Within HSE06 (partly with r2SCAN force constants) + T-matrix and Boltzmann transport, Ni on Si's site in 4H-SiC [P63mc] (4H polytype, hexagonal (h) Si site, charge -1, 3 unpaired electrons, no free-carrier scattering, 1e20 defects/cm³, averaged over directions) (remark: the same calculation in r2SCAN missed its lab check on dopants that give free carriers; the defect's scattering is probably a little low; leaves out scattering by the defect's spin or reorientation; from a small supercell, whose images affect the defect strongly) is found to have a drop in κ_lat at T = 300 K of 50 % and an added lattice thermal resistivity Δ(1/κL) at 300 K of 2.1 m K/kW.
Within HSE06 (partly with r2SCAN force constants) + T-matrix and Boltzmann transport, Li substituting for Sn (LiSn) in cassiterite (stannic oxide) (charge state -3, free-carrier scattering neglected, defect concentration 1 × 10²⁰ cm⁻³, directionally averaged) (remark: the same calculation in r2SCAN missed its lab check on dopants that give free carriers; the defect's scattering is probably a little low) is found to have a drop in κ_lat at T = 300 K of 36 % and an added lattice thermal resistivity Δ(1/κL) at 300 K of 12 m K/kW.
P substituting for Ga (PGa) in ZnInGaO4 (indium gallium zinc oxide) [R3m] (modeled as ordered, 1 x 10^20 defects per cm^3 of charge +2, ignoring phonon scattering by free carriers, mean over all directions) was studied in r2SCAN + T-matrix and Boltzmann transport (remark: this method missed its lab check on dopants that give free carriers; the defect's scattering is probably a little low; the real, disordered material conducts heat much less well; probably a little high, from the phonon mesh), where its drop in κ_lat at T = 300 K equals 15 % and its added lattice thermal resistivity Δ(1/κL) at 300 K equals 6.9 m K/kW.
The Na interstitial (Na_i) in BN (boron nitride) [F-43m] (charge +1, defect conc. 1E20 cm-3, w/o free-carrier scattering) was studied in PBEsol (partly with r2SCAN force constants) + T-matrix and Boltzmann transport (remark: the same calculation in r2SCAN missed its lab check on dopants that give free carriers; the defect's scattering is probably a little low), where its drop in κ_lat at T = 300 K equals 63 % and its added lattice thermal resistivity Δ(1/κL) at 300 K equals 2.0 m K/kW.
Within r2SCAN + T-matrix and Boltzmann transport, As substituting for Si (AsSi) in β-silicon nitride [P6_3/m] (q = -1, As relaxed into a vacancy–As_i-like complex, phonon–electron scattering omitted, n_def = 1 × 10^20 cm^-3, directional avg.) (remark: this method missed its lab check on dopants that give free carriers; the defect's scattering is probably a little low; may not be converged in the phonon mesh; this method makes the pure crystal's conductivity far too high; a defect's relative effect may be much too large) is found to have a drop in κ_lat at T = 300 K of 60 %.
Within HSE06 (partly with r2SCAN force constants) + T-matrix and Boltzmann transport, Ta on Ge's site in zinc-blende GeSi [F-43m] (ordered model, charge -1, 2 unpaired electrons, no free-carrier scattering, 1e20 defects/cm³) (remark: the same calculation in r2SCAN missed its lab check on dopants that give free carriers; leaves out scattering by the defect's spin or reorientation; from a small supercell, whose images affect the defect strongly; the real, disordered material conducts heat much less well) is found to have a drop in κ_lat at T = 300 K of 70 % and an added lattice thermal resistivity Δ(1/κL) at 300 K of 18 m K/kW.
H substituting for N (HN) in AlN (aluminum nitride) (charge state -1, 1 unpaired electron, off-center H, resembling a vacancy-interstitial pair, phonon-carrier scattering neglected, defect concentration 1×10²⁰ cm⁻³, directionally averaged) was studied in PBEsol (partly with r2SCAN force constants) + T-matrix and Boltzmann transport (remark: the same calculation in r2SCAN missed its lab check on dopants that give free carriers; the defect's scattering is probably a little low; leaves out scattering by the defect's spin or reorientation; the change in the bonds probably reaches beyond the atoms calculated; from a small supercell, whose images affect the defect strongly), where its drop in κ_lat at T = 300 K equals 67 % and its added lattice thermal resistivity Δ(1/κL) at 300 K equals 6.5 m K/kW.
Within r2SCAN + T-matrix and Boltzmann transport, a vacancy on O's site in alpha-Ga2O3 [R-3c] (charge +2, no free-carrier scattering, 1e20 defects/cm³, averaged over directions) (remark: this method missed its lab check on dopants that give free carriers; the defect's scattering is probably a little low; the change in the bonds probably reaches beyond the atoms calculated; a lower structure may have been missed; this charge state may not be the stable one) is found to have a drop in κ_lat at T = 300 K of 14 % and an added lattice thermal resistivity Δ(1/κL) at 300 K of 10 m K/kW.
Cd on Ga's site in wurtzite GaN [P63mc] (charge -1, no free-carrier scattering, 1e20 defects/cm³, averaged over directions) was studied in HSE06 (partly with r2SCAN force constants) + T-matrix and Boltzmann transport (remark: the same calculation in r2SCAN missed its lab check on dopants that give free carriers; the defect's scattering is probably a little low), where its drop in κ_lat at T = 300 K equals 47 % and its added lattice thermal resistivity Δ(1/κL) at 300 K equals 3.8 m K/kW.
A substitutional Y atom (YGe) in Ge (germanium) (off-centre Y configuration, q = +1, n_def = 1 × 10^20 cm^-3, phonon–electron scattering omitted) was studied in r2SCAN + T-matrix and Boltzmann transport (remark: this method missed its lab check on dopants that give free carriers; rough, as an atom is too loosely held to be harmonic; sensitive to a small gap between the defect's levels), where its drop in κ_lat at T = 300 K equals 64 % and its added lattice thermal resistivity Δ(1/κL) at 300 K equals 29 m K/kW.
Si substituting for Ge (SiGe) in rutile germania [P4_2/mnm] (uncharged defects at 1E20/cm3, mean over crystal directions) was studied in PBEsol (partly with r2SCAN force constants) + T-matrix and Boltzmann transport (remark: the same calculation in r2SCAN missed its lab check), where its drop in κ_lat at T = 300 K equals 7.6 % and its added lattice thermal resistivity Δ(1/κL) at 300 K equals 1.8 m K/kW.
Within PBEsol (partly with r2SCAN force constants) + T-matrix and Boltzmann transport, Hf substituting for B (HfB) in c-boron phosphide (off-centre Hf configuration, q = +1, n_def = 1 × 10^20 cm^-3, phonon–electron scattering omitted) (remark: the same calculation in r2SCAN missed its lab check on dopants that give free carriers; from a small supercell, whose images affect the defect strongly) is found to have a drop in κ_lat at T = 300 K of 81 % and an added lattice thermal resistivity Δ(1/κL) at 300 K of 8.3 m K/kW.
Re substituting for In (ReIn) in InP (indium(III) phosphide) (N_defect = 1E+20 cm-3, zero defect charge) was studied in r2SCAN + T-matrix and Boltzmann transport (remark: this method missed its lab check), where its drop in κ_lat at T = 300 K equals 47 % and its added lattice thermal resistivity Δ(1/κL) at 300 K equals 14 m K/kW.
The Fe interstitial (Fe_i) in diamond (carbon) (1 × 10²⁰ cm⁻³ defects in the -1 charge state, 1 unpaired electron each, excluding scattering by free carriers) was studied in r2SCAN + T-matrix and Boltzmann transport (remark: this method missed its lab check on dopants that give free carriers; leaves out scattering by the defect's spin or reorientation; rough, as its spin state depends on the k-points), where its drop in κ_lat at T = 300 K equals 89 % and its added lattice thermal resistivity Δ(1/κL) at 300 K equals 3.4 m K/kW.
Mo substituting for Al (MoAl) in AlAs (aluminum arsenide) (charge state +1, 2 unpaired electrons, free-carrier scattering neglected, defect concentration 1 × 10²⁰ cm⁻³) was studied in PBEsol (partly with r2SCAN force constants) + T-matrix and Boltzmann transport (remark: the same calculation in r2SCAN missed its lab check on dopants that give free carriers; the defect's scattering is probably a little low; leaves out scattering by the defect's spin or reorientation), where its drop in κ_lat at T = 300 K equals 53 % and its added lattice thermal resistivity Δ(1/κL) at 300 K equals 16 m K/kW.
Within r2SCAN + T-matrix and Boltzmann transport, Mo substituting for Hf (MoHf) in baddeleyite-type hafnia (charge state +2, free-carrier scattering neglected, defect concentration 1 × 10²⁰ cm⁻³, directionally averaged) (remark: this method missed its lab check on dopants that give free carriers; the defect's scattering is probably a little low; the host's anharmonic force constants fit less well than usual) is found to have a drop in κ_lat at T = 300 K of 11 % and an added lattice thermal resistivity Δ(1/κL) at 300 K of 9.1 m K/kW.